[r2SCAN] Al7Cu17Sc6 (space group Fm-3m, cubic), neutral missing copper atom: change in net spin moment caused by a single vacancy = 0.00 μ_B
[r2SCAN] Ti2BC (space group C2/m): heat of formation = -0.97 eV atom⁻¹
[r2SCAN+rVV10] vanadium monosulfide (space group P1, triclinic): heat of formation = -1.07 eV atom⁻¹; vs measured: VS (phase not stated): formation enthalpy -45 kcal/mol, or -0.976 eV/atom (298 K)
[r2SCAN] Zn4B6O13 (space group I-43m, cubic): heat of formation = -2.29 eV atom⁻¹
[r2SCAN] Sn2Ti2HfC2 (space group R-3m, rhombohedral): calculated bandgap energy = 0.00 eV
[the study of adsorption in HSE06 (starting from r2SCAN+rVV10's structures)] Al2GaV (112) surface (space group I4/mmm, tetragonal): H adsorption energy (HSE06) = -0.51 eV
[r2SCAN] Ir2Ru6V (space group Cmcm, orthorhombic): volume per atom = 13.6 Å^3/atom
[r2SCAN] Ir3Os12La4As49 (space group R3, rhombohedral): magnetic moment = 0.00 μB per atom